## aqueous oxidation of the Si-H bond of SiH-H on an edge of a ten-atom cage cut from silicon and capped with H, as on a (100) face (a cluster model of silicon) by HO2⁻, 3 further explicit waters, etchant at 1 mol/L, multistep oxidation
LC-ωPBE-D3(BJ)/SMD//B3LYP-D4 results
remark: this method missed its lab check; the change with temperature is unreliable
log10 k (Eyring, per bond, k in s⁻¹, 80 °C, 1 M etchant): -3.4

## an isolated pair of neutral Sr and Te atoms, lowest electronic state found, relative to the separate atoms
scalar-relativistic LDA results
remark: not checked against measurements
interaction potential at an internuclear distance of 1.3 Å: 79.35 eV
interaction potential at an internuclear distance of 1.4 Å: 54.71 eV
interaction potential at an internuclear distance of 1.5 Å: 37.49 eV
interaction potential at an internuclear distance of 1.6 Å: 25.73 eV
interaction potential at an internuclear distance of 1.8 Å: 11.48 eV
interaction potential at an internuclear distance of 2 Å: 3.641 eV

## gas-phase dissociative electron attachment e⁻ + VO(OMe)3 → V(OMe)3⁻ + O
B2GP-PLYP-D3(BJ)//ωB97X-D3(BJ) results
remark: not checked against measurements
E_th (thermochemical, 0 K): 6.31 eV

## free pair of neutral selenium and thallium atoms, lowest electronic state found, classical scattering by the repulsive part of the potential, by centre-of-mass energy
scalar-relativistic Hartree-Fock results
remark: not checked against measurements
transport cross section at 100 eV: 5.11 Å²
transport cross section at 300 eV: 3.31 Å²
transport cross section at 1000 eV: 1.90 Å²
transport cross section at 3000 eV: 1.04 Å²